DFT results

crystal, symmetry, case, functional, remark, result
rhombohedral W3Ta4, R-3m, "Nb atom occupying a Ta lattice site (next to 5 Ta and 3 W), 1 in 16", DFT (PBEsol), -, substitution energy 0.0 eV
tetragonal Nb2Ti2CN3, P4mm, "neutral Nb vacancy (next to 4 C and 2 N), 32-atom cell, from the pure elements", hybrid DFT (HSE06), doubtful: it includes the strain energy of another functional's geometry, formation energy 3.7 eV
Rb3NiO2, P42/mnm, -, DFT (r2SCAN), -, V/N 24 Å³ per atom
monoclinic ordered Al0.25In0.75Se, Cm, -, r²SCAN+D3(BJ), -, electron effective mass 0.15 m₀